{"compound": "AlGaSc₂O₆", "space_group": "P6̄m2, no. 187", "method": "RPBE", "electron effective mass [m₀]": 0.57}
{"compound": "Ga₂InAlO₆", "space_group": "P3̄m1, no. 164", "method": "GLLB-SC", "electron effective mass [m₀]": 0.32}
{"compound": "In₂SiGeO₇", "space_group": "Cm, no. 8", "method": "PBEsol", "electron effective mass [m₀]": 0.29}
{"compound": "Mo2S3Se", "space_group": "P3m1", "system": "+3.6% shear strain between [11-20] and [0001]", "method": "GFN1-xTB (tight binding)", "remark": "doubtful: it relaxed to a cell whose proportions differ from the given one's by over 8%", "electron effective mass [m₀]": 0.81}
{"compound": "PbZrBa₂O₆", "space_group": "Fm3̄m, no. 225", "system": "under biaxial strain of -3% in the (001) plane, other dimensions fixed", "method": "PBE", "remark": "doubtful", "electron effective mass [m₀]": 0.38}
{"compound": "Mo₂W₂S₇Se", "space_group": "Pm, no. 6", "system": "-2.4% equibiaxial strain in (001)", "method": "GFN1-xTB (tight binding)", "remark": "doubtful: it relaxed to a cell whose proportions differ from the given one's by over 8%", "electron effective mass [m₀]": 0.98}
{"compound": "Cs₂ClBr", "space_group": "P4mm, no. 99", "method": "PBEsol", "electron effective mass [m₀]": 0.33}
{"compound": "WO₃", "space_group": "Cmcm, no. 63", "lab value": "WO3 (P21/c): electron mass = 0.9 m_e (298 K, approximate value)", "method": "PBE", "electron effective mass [m₀]": 0.37}
{"compound": "Sb₂SSeI₂", "space_group": "Pmn2₁, no. 31", "system": "[100], [001] shear strain component = +1.8%", "method": "PBEsol+D3", "electron effective mass [m₀]": 0.31}
{"compound": "Al₂FeLaO₆", "space_group": "R32, no. 155", "method": "PBE", "remark": "not the ground state", "electron effective mass [m₀]": 1.77}
{"compound": "ZnMgO₂", "space_group": "P3̄m1, no. 164", "system": "uniaxial strain ε = +2.4% along [112̄0]", "method": "PBEsol", "electron effective mass [m₀]": 0.29}
{"compound": "Ba3Pb2O7", "space_group": "I4/mmm", "method": "LDA", "electron effective mass [m₀]": 0.31}